Relaxed structures from a DFT study of CHCHCHCHCH adsorbed on Al-terminated NiAl(100)

They can include metastable forms and reference structures, such as a clean host or a free molecule. Learned potentials proposed many of the starting structures, and made any amorphous part.

A slab (Al48C5H5Ni36), relaxed in rev-vdW-DF2 with the first 48 atoms held:
94
Lattice="10.3862 0 0 -3.9947 9.5872 0 0 0 25" pbc="T T F"
Al 1.997 0.4 6
Al 5.992 1.198 6
Al -0.399 1.997 6
Al 3.595 2.796 6
Al 7.59 3.595 6
Al 1.198 4.394 6
Al 5.193 5.193 6
Al -1.198 5.992 6
Al 2.796 6.791 6
Al 6.791 7.59 6
Al 0.399 8.389 6
Al 4.394 9.188 6
Ni 0 0 7.44
Ni 3.995 0.799 7.44
Ni 7.989 1.598 7.44
Ni 1.598 2.397 7.44
Ni 5.593 3.196 7.44
Ni -0.799 3.995 7.44
Ni 3.196 4.794 7.44
Ni 7.19 5.593 7.44
Ni 0.799 6.392 7.44
Ni 4.794 7.19 7.44
Ni -1.598 7.989 7.44
Ni 2.397 8.788 7.44
Al 1.997 0.4 8.881
Al 5.992 1.198 8.881
Al -0.399 1.997 8.881
Al 3.595 2.796 8.881
Al 7.59 3.595 8.881
Al 1.198 4.394 8.881
Al 5.193 5.193 8.881
Al -1.198 5.992 8.881
Al 2.796 6.791 8.881
Al 6.791 7.59 8.881
Al 0.399 8.389 8.881
Al 4.394 9.188 8.881
Ni 0 0 10.321
Ni 3.995 0.799 10.321
Ni 7.989 1.598 10.321
Ni 1.598 2.397 10.321
Ni 5.593 3.196 10.321
Ni -0.799 3.995 10.321
Ni 3.196 4.794 10.321
Ni 7.19 5.593 10.321
Ni 0.799 6.392 10.321
Ni 4.794 7.19 10.321
Ni -1.598 7.989 10.321
Ni 2.397 8.788 10.321
Al -1.208 5.954 11.748
Al 0.421 8.415 11.733
Al 1.977 0.448 11.796
Al 5.974 1.174 11.759
Al -0.378 2.024 11.801
Al 3.574 2.768 11.788
Al 7.617 3.623 11.758
Al 1.206 4.35 11.808
Al 5.197 5.206 11.768
Al 2.82 6.781 11.764
Al 6.759 7.598 11.776
Al 4.388 9.183 11.777
Ni -1.573 7.986 13.01
Ni 5.628 3.179 13.129
Ni 0.781 6.405 13.101
Ni 10.373 0.01 13.213
Ni 7.96 1.639 13.156
Ni 3.207 4.757 13.202
Ni 3.929 0.766 13.313
Ni 7.186 5.655 13.254
Ni 2.402 8.731 13.274
Ni -0.732 4.021 13.376
Ni 4.79 7.196 13.356
Ni 1.606 2.367 13.524
Al 5.997 1.205 14.564
Al 3.687 2.798 14.64
Al 7.577 3.617 14.571
Al 5.216 5.128 14.601
Al -1.221 6.053 14.608
Al 2.769 6.721 14.617
Al 0.413 8.371 14.588
Al 4.36 9.247 14.62
Al -0.473 1.956 14.654
Al 6.761 7.61 14.716
Al 1.971 0.211 14.767
Al 1.215 4.496 14.769
C -2.337 8.265 16.114
C 1.802 5.729 16.287
C -1.245 7.171 16.312
C 0.162 7.755 16.564
C 1.326 6.945 16.835
H 2.667 5.346 16.854
H -2.75 8.627 17.074
H -1.528 6.528 17.171
H 0.134 8.642 17.219
H 2.007 7.409 17.566

A slab (Al48C5H5Ni36), relaxed in rev-vdW-DF2 with the first 48 atoms held:
94
Lattice="10.3862 0 0 -3.9947 9.5872 0 0 0 25" pbc="T T F"
Al 1.997 0.4 6
Al 5.992 1.198 6
Al -0.399 1.997 6
Al 3.595 2.796 6
Al 7.59 3.595 6
Al 1.198 4.394 6
Al 5.193 5.193 6
Al -1.198 5.992 6
Al 2.796 6.791 6
Al 6.791 7.59 6
Al 0.399 8.389 6
Al 4.394 9.188 6
Ni 0 0 7.44
Ni 3.995 0.799 7.44
Ni 7.989 1.598 7.44
Ni 1.598 2.397 7.44
Ni 5.593 3.196 7.44
Ni -0.799 3.995 7.44
Ni 3.196 4.794 7.44
Ni 7.19 5.593 7.44
Ni 0.799 6.392 7.44
Ni 4.794 7.19 7.44
Ni -1.598 7.989 7.44
Ni 2.397 8.788 7.44
Al 1.997 0.4 8.881
Al 5.992 1.198 8.881
Al -0.399 1.997 8.881
Al 3.595 2.796 8.881
Al 7.59 3.595 8.881
Al 1.198 4.394 8.881
Al 5.193 5.193 8.881
Al -1.198 5.992 8.881
Al 2.796 6.791 8.881
Al 6.791 7.59 8.881
Al 0.399 8.389 8.881
Al 4.394 9.188 8.881
Ni 0 0 10.321
Ni 3.995 0.799 10.321
Ni 7.989 1.598 10.321
Ni 1.598 2.397 10.321
Ni 5.593 3.196 10.321
Ni -0.799 3.995 10.321
Ni 3.196 4.794 10.321
Ni 7.19 5.593 10.321
Ni 0.799 6.392 10.321
Ni 4.794 7.19 10.321
Ni -1.598 7.989 10.321
Ni 2.397 8.788 10.321
Al 5.24 5.171 11.742
Al 2.75 6.821 11.728
Al 4.374 9.2 11.746
Al 2.003 0.387 11.769
Al 6.002 1.2 11.793
Al -0.393 2.013 11.771
Al 3.625 2.785 11.754
Al 7.625 3.603 11.815
Al 1.172 4.405 11.756
Al -1.208 5.988 11.822
Al 6.798 7.569 11.763
Al 0.366 8.381 11.808
Ni 3.211 4.834 13.005
Ni 1.654 2.447 13.145
Ni 4.745 7.159 13.091
Ni 6.36 9.537 13.152
Ni 3.971 0.828 13.273
Ni 8.07 1.584 13.291
Ni 5.588 3.2 13.277
Ni 0.816 6.335 13.317
Ni 2.395 8.785 13.288
Ni -0.668 3.993 13.391
Ni 7.145 5.631 13.363
Ni -1.734 7.989 13.355
Al 1.936 0.443 14.589
Al 6.018 1.197 14.626
Al -0.285 1.955 14.606
Al 7.622 3.58 14.614
Al 5.127 5.17 14.614
Al 2.796 6.805 14.595
Al 0.347 8.4 14.598
Al 4.429 9.145 14.603
Al 3.596 2.781 14.695
Al 1.418 4.372 14.75
Al -1.195 5.997 14.659
Al 6.63 7.585 14.744
C 2.924 4.04 16.115
C 4.012 5.136 16.319
C 5.43 8.195 16.278
C 3.422 6.54 16.57
C 4.221 7.71 16.834
H 5.816 9.061 16.842
H 2.566 3.614 17.07
H 4.654 4.856 17.179
H 2.536 6.506 17.228
H 3.752 8.393 17.561
